rev-vdW-DF2 run on the reaction MoO(acac)2(OH)* → MoO(acac)2* + OH* on Mo(110), acac: acetylacetonate finished: Mo-O distance in the transition state (breaking bond) = 2.97 Å, magnitude of the transition state's imaginary frequency (rigid slab) = 174 cm-1, net Bader charge on the adsorbate in the transition state = -3.12 e, zero-point correction to the forward barrier = 0.01 eV
rev-vdW-DF2 run on Mo(OH)Cl* → MoCl* + OH* on the Mo/N-terminated β-Mo2N(001) surface finished: Mo-O distance in the transition state (breaking bond) = 3.12 Å, magnitude of the transition state's imaginary frequency (rigid slab) = 117 cm-1, net Bader charge on the adsorbate in the transition state = -0.65 e, zero-point correction to the forward barrier = -0.05 eV